First-principles data

crystal, system, theory, lowest zone-center optical phonon frequency (negative if imaginary) [cm⁻¹]
litharge (PbO), +1.5% (001) biaxial strain, rev-vdW-DF2, 81.44